First-principles data

formula; space group; case; functional; remark; net magnetic moment μ [μ_B/atom]
UIr6Ge6 (uranium iridium germanide); P6/mmm, no. 191; -; rVV10; not the ground state; 0.16
intermetallic MgNbCo2; Fm-3m, no. 225; -; r²SCAN; -; 0.26
Ru3Ge (ruthenium germanide); Fm-3m, no. 225; on the lattice of Fe3Ge; LDA+SOC; -; 0.00
intermetallic CoFe3Ni4; P4/mmm, no. 123; -; SOGGA; -; 1.48